Q: What does rev-vdW-DF2 give for VNO [I41md]?
A: The electron effective mass m* is 0.41 mₑ.

Task: estimate the HSE06+BSE result for monoclinic HgMoO4 [No. 15] (+0.8% [100] uniaxial strain).
Answer: electron–hole binding energy of the lowest direct excitonic state 0.592 eV and BSE refractive index at 589 nm 2.399

Task: estimate the r²SCAN result for orthorhombic Co4Al3Ge [No. 47].
Answer: average volume per atom 11 A^3/atom

Q: What does PBEsol give for monoclinic AlNbO4 [No. 12]?
A: The E_form is -3.0 eV/atom.

Task: estimate the LDA result for monoclinic In3AlN2SbP [No. 8].
Answer: electronic density of states near the Fermi level (within about 0.2 eV) 0.122 states/eV per atom

Q: What does r²SCAN give for monoclinic HgMgZn2SeTe3 [No. 6]?
A: The theoretical bandgap energy is 0.7 eV.

Q: What does optB86b-vdW give for tetragonal MgCuZnCdSe4 [No. 82] (external pressure of 2 GPa)?
A: The electronic density of states near the Fermi level (within about 0.2 eV) is 0.636 states/eV per atom.

Task: estimate the WC result for A15 V3Ir.
Answer: electronic density of states near the Fermi level (within about 0.2 eV) 0.680 states/eV per atom